Simulation summary

Y6As2P3Se (C2/m) by r²SCAN => resistivity times mean free path along worst axis 46.3 ×10⁻¹⁶ Ω m²
La2In3Sn3 (Pmmm) by r²SCAN => resistivity times mean free path along worst axis 13.7 ×10⁻¹⁶ Ω m²
Y2PdGa (Amm2) by r²SCAN => resistivity times mean free path along worst axis 34.7 ×10⁻¹⁶ Ω m²
SbAs2 (C2/m) by r2SCAN+rVV10 => resistivity times mean free path along worst axis 586 ×10⁻¹⁶ Ω m²
Nb5VRu6 (Immm) by r²SCAN => resistivity times mean free path along worst axis 19.1 ×10⁻¹⁶ Ω m²
Li2Ag4InGa (P4/mmm) by r²SCAN => resistivity times mean free path along worst axis 11.3 ×10⁻¹⁶ Ω m²
Sc4ZrRh5 (P4/mmm) by r²SCAN => resistivity times mean free path along worst axis 16.2 ×10⁻¹⁶ Ω m²
YPd5S (P4/mmm) by r²SCAN => resistivity times mean free path along worst axis 23.1 ×10⁻¹⁶ Ω m²
Pr7Co6Al7 (P4/mbm) by r²SCAN => resistivity times mean free path along worst axis 66.6 ×10⁻¹⁶ Ω m²
Zr4IrPd3 (Pm) by r²SCAN => resistivity times mean free path along worst axis 22.8 ×10⁻¹⁶ Ω m²
Y3Pd2PtIn3 (P-62m) by r²SCAN => resistivity times mean free path along worst axis 22.5 ×10⁻¹⁶ Ω m²
Ba2Sr3Zn7 (P-62m) by r²SCAN => resistivity times mean free path along worst axis 59.8 ×10⁻¹⁶ Ω m², spin polarisation of current -9 %
ZrTi2Au (Ama2) by r²SCAN => resistivity times mean free path along worst axis 30.6 ×10⁻¹⁶ Ω m²
Ca3AuIn3Sn2 (P-62m) by r²SCAN => resistivity times mean free path along worst axis 44.6 ×10⁻¹⁶ Ω m²
Au2Zn2Ga (Pmmn) by r²SCAN => resistivity times mean free path along worst axis 14.6 ×10⁻¹⁶ Ω m²
Ti4V2C3S3 (C2/c) by r²SCAN => resistivity times mean free path along worst axis 35.6 ×10⁻¹⁶ Ω m²